Computed values

crystal & symmetry & system & functional & result \\
\hline
Al(100) homoepitaxy at 150 K and a deposition rate of 0.1 ML/s & - & - & PBE & descent barrier 0.416 eV \\
CeNi2Si2 & I4/mmm & (1 1 2)-oriented surface & RPBE & adsorption energy of N by RPBE -0.44 eV \\